Computed values

[transition-state theory on rev-vdW-DF2//r²SCAN+rVV10] pristine TiN(100), H2 adsorbed on a full inhibitor layer of hexafluoroacetylacetone (enol) (bound by Hhfac → C5HO2F6* + ½ H2; 2.8 per nm²), in-plane cell area 1.78 nm², pressure of the gas 10 Pa (remark: r2SCAN+rVV10 missed its lab check on layers' densities and losses): log10(equilibrium coverage) of the molecularly adsorbed species at 250 °C, as a fraction of sites and with reactions neglected = -8.8
[transition-state theory on rev-vdW-DF2//r²SCAN+rVV10] OH-covered m-HfO2(-111) (terminal hydroxyls: 2.3 nm⁻², bridging hydroxyls: 2.3 nm⁻²), butanethiol adsorbed, in-plane cell area 1.31 nm², pressure of the gas 10 Pa (remark: not checked against measurements): log10(equilibrium coverage) of the molecularly adsorbed species at 250 °C, as a fraction of sites and with reactions neglected = -4.3
[transition-state theory on r²SCAN+rVV10] a-Al2O3 (F coverage: 7.2 nm⁻²), bis(ethylcyclopentadienyl)ruthenium adsorbed on a full inhibitor layer of aniline (bound by aniline → aniline*; 0.9 per nm²), in-plane cell area 1.11 nm², pressure of the gas 10 Pa (remark: not checked against measurements; one patch of a glass that a learned potential made; the slab has a lower form; with estimated vibrations): log10(equilibrium coverage) of the molecularly adsorbed species at 250 °C, as a fraction of sites and with reactions neglected = -6.6
[transition-state theory on optB88-vdW//r²SCAN+rVV10] bare W(110) slab, MoCl5 adsorbed on a full inhibitor layer of benzenethiol (bound by PhSH → C6H5S* + ½ H2; 2.0 per nm²), less one molecule per cell,, in-plane cell area 1.48 nm², pressure of the gas 10 Pa (remark: not checked against measurements; with estimated vibrations): log10(equilibrium coverage) of the molecularly adsorbed species at 400 °C, as a fraction of sites and with reactions neglected = 0.0
[transition-state theory on optB88-vdW//r²SCAN+rVV10] a-SiO2 (4.1 OH/nm²), Mo(CO)6 adsorbed on a full inhibitor layer of (dimethylamino)dimethyl(octyl)silane (bound by SiMe2(nOct)(NMe2) + H* → SiC10H23* + C2H7N; 2.8 per nm²), less one molecule per cell,, in-plane cell area 1.45 nm², pressure of the gas 10 Pa (remark: not checked against measurements; a better pose may have been missed; one patch of a glass that a learned potential made; the reference layer relaxed to a lower form; the slab has a lower form; with estimated vibrations): log10(equilibrium coverage) of the molecularly adsorbed species at 250 °C, as a fraction of sites and with reactions neglected = -6.2
[transition-state theory on rev-vdW-DF2//r²SCAN+rVV10] bare Cu(111) slab, bis(diethylamino)silane adsorbed on a full inhibitor layer of aniline (bound by aniline → C6H6N* + ½ H2; 5.4 per nm²), in-plane cell area 1.48 nm², pressure of the gas 10 Pa (remark: not checked against measurements; with estimated vibrations): log10(equilibrium coverage) of the molecularly adsorbed species at 250 °C, as a fraction of sites and with reactions neglected = -10.9
[transition-state theory on r²SCAN+rVV10] bare Ru(0001), tricarbonyl(trimethylenemethane)ruthenium adsorbed on a full inhibitor layer of (dimethylamino)trimethylsilane (bound by SiMe3(NMe2) → SiC5H14N* + ½ H2; 1.9 per nm²), 1.57 nm² cell, gas at 10 Pa (remark: not checked against measurements; it binds more strongly between the inhibitors; with estimated vibrations): log10(equilibrium coverage) of the molecularly adsorbed species at 250 °C, as a fraction of sites and with reactions neglected = -10.1